First-principles data

With GGA-PBE, we obtain for NiCoSi₄ (P4/mmm, tetragonal) a density of states within about 0.2 eV of the Fermi level of 0.195 states/eV per atom.
Calculations on Ge9Si5 (R3m) with Tersoff (force field) yield a lowest optical phonon at the zone centre (negative if imaginary) of 48.80 cm⁻¹.
With PBE+U, we obtain for EuCuZn₄ (Cmmm, orthorhombic) a volume of 18.8 Å³/atom.
With optB88-vdW, we obtain for Hf₄SSe₇ (P3m1, trigonal) ((0001)-plane biaxial strain: +2%) a mean in-plane stress, positive in tension of 2.626 GPa.
Calculations on PbGaSnH (P3m1, trigonal) with GGA-PBE (remark: doubtful) yield a mean distance to the nearest neighbour of 2.195 Å.
With PET-OMAD-S (machine-learned potential), we obtain for Sn₄S₅SeTe₂ (Cm, monoclinic) ((010)-plane biaxial strain: +4.5%) a volume of 27.0 Å³/atom.
With GGA-PBEsol, we obtain for Ca₂HfZrO₆ (I4/m, tetragonal) a density of 5.749 g/cm³, a mean distance to the nearest neighbour of 2.135 Å, a lattice constant a of 5.611 Å, a lattice constant c of 8.182 Å and a mean distance from the Ca site to its 8 nearest neighbours of 2.636 Å.
Calculations on ZrW₂ (Fd3̄m, cubic) ((001)-plane biaxial strain: +2.25%) with revPBE yield a density of states within about 0.2 eV of the Fermi level of 0.475 states/eV per atom, an energy relative to the unstrained cell of 17.09 meV/atom and a mean in-plane stress, positive in tension of 6.177 GPa.
Calculations on Sr₂HfZrO₆ (Pmm2, orthorhombic) (at 6 GPa) with optB88-vdW (remark: doubtful) yield a volume of 13.8 Å³/atom.
Calculations on RuCo₂Si₆ (P3̄m1, trigonal) with DFT-LDA yield a formation energy of -0.51 eV/atom.
Calculations on Ta₄OsFe₂Ir (R3̄m, rhombohedral) (-3.6% axial strain in the [0001] direction) with PET-OMat-S (machine-learned potential) yield a volume of 15.4 Å³/atom.
Calculations on NaPb₃ (P4/mmm, tetragonal) (-2.25% (110) biaxial strain, out-of-plane dimension fixed) with GGA-PBEsol (remark: doubtful) yield a density of states within about 0.2 eV of the Fermi level of 0.486 states/eV per atom, a mean Fermi velocity of 5.784 10⁵ m/s and an energy relative to the unstrained cell of 8.724 meV/atom.